Calculations on the reaction O-[C3H9Si]* + Y(MeCp)3 → O-Y(MeCp)2* + [C3H9Si]MeCp (Y(MeCp)3 = tris(methylcyclopentadienyl)yttrium) at a full inhibitor layer of (dimethylamino)trimethylsilane (bound by SiMe3(NMe2) + H* → SiC3H9* + C2H7N; 2.8 per nm²) on OH-terminated amorphous SiO2 (4.1 OH nm⁻²) (1.45 nm² cell, gas at 10 Pa) with transition-state theory on rev-vdW-DF2//r2SCAN+rVV10 (remark: not checked against measurements; a higher saddle may lie on the way; one patch of a glass that a learned potential made; the slab has a lower form; with estimated vibrations) yield a log10 of the rate constant from the adsorbed state in s⁻¹ at 250 °C of -23.8.